Simulation summary

gas-phase SiH2Cl2 activation by CuI through oxidative addition to yield Cu(SiH2Cl)ClI / PBE0-D3(BJ)//ωB97X-D3(BJ) (remark: the same calculation in ωB97M-V missed its lab check on transition metals' reaction enthalpies; a species has a lower, rearranged form; a species is a high-lying triplet, not what would really form) / enthalpy change from reactants to products at 298 K: 176.1 kJ/mol
gas-phase reaction GeCl3(OEt) → GeHCl3 + MeCHO / r2SCAN-D4//PBE0-D3(BJ) (remark: not checked against measurements) / reaction enthalpy change, ΔH_rxn (298 K): 102.5 kJ/mol
gas-phase H2 activation by Co(CH2CHCH2)(CO)2 through oxidative addition to yield CoH2(CH2CHCH2)(CO)2 / r2SCAN-D4//ωB97X-D3(BJ) (remark: the same calculation in ωB97M-V missed its lab check on transition metals' reaction enthalpies; a species has a lower, rearranged form) / enthalpy change from reactants to products at 298 K: 14.7 kJ/mol
the gas-phase protolysis Ti(N(CH3)2)4 + HCOOH → Ti(N(CH3)2)3(HCOO) + HN(CH3)2 / PBE0-D3(BJ)//ωB97X-D3(BJ) (remark: the same calculation in ωB97M-V missed its lab check on transition metals' reaction enthalpies) / enthalpy change from reactants to products at 298 K: -75.3 kJ/mol
the gas-phase reaction InCl2(NHtBu) → InCl2(NH2) + Me2C=CH2 / ωB97M(2)//PBE0-D3(BJ) (remark: not checked against measurements) / reaction enthalpy change, ΔH_rxn (298 K): 70.0 kJ/mol
homogeneous gas reaction in which AlCl3 and AlI3 swap ligands to yield AlCl2I and AlClI2 / r2SCAN-D4//ωB97X-D3(BJ) (remark: not checked against measurements) / enthalpy change from reactants to products at 298 K: 1.8 kJ/mol
gas-phase reaction SiCl(CH3)3 + HOSiH2OSiH2OH → Si(CH3)3(OSiH2OSiH2OH) + HCl, second reactant: a molecular model of a pair of neighbouring silanols; surface modeled: silica / CCSD(T)//ωB97X-D3(BJ) (remark: not checked against measurements) / enthalpy change from reactants to products at 298 K: -18.6 kJ/mol
homogeneous gas-phase protolytic reaction between TaBr5 and HI producing TaBr4I and HBr / PBE0-D3(BJ)//ωB97X-D3(BJ) (remark: the same calculation in ωB97M-V missed its lab check on transition metals' reaction enthalpies) / enthalpy change from reactants to products at 298 K: 8.9 kJ/mol
gas-phase reaction MoO2I → MoOI + O / r2SCAN-D4//PBE0-D3(BJ) (remark: not checked against measurements) / molar enthalpy of reaction at 298 K: 630.6 kJ/mol
the gas-phase reaction TiCl3(NEt2) → TiHCl3 + EtN=CHMe / r2SCAN-D4//PBE0-D3(BJ) (remark: not checked against measurements) / reaction enthalpy change, ΔH_rxn (298 K): 226.1 kJ/mol
the gas-phase reaction Si(CH3)3(OCH(CH2N(CH3)2)(CH3)) → CH3CHCHN(CH3)CH3 + Si(CH3)3(OH) / rev-vdW-DF2//PBE0-D3(BJ) (remark: not checked against measurements) / molar enthalpy of reaction at 298 K: 29.7 kJ/mol
homogeneous gas-phase protolytic reaction between Rh(CH2CHCH2)(CO)2 and CH3OH producing Rh(CH3O)(CO)2 and CH3CHCH2 / CCSD(T)//ωB97X-D3(BJ) (remark: the same calculation in ωB97M-V missed its lab check on transition metals' reaction enthalpies) / enthalpy change from reactants to products at 298 K: 113.7 kJ/mol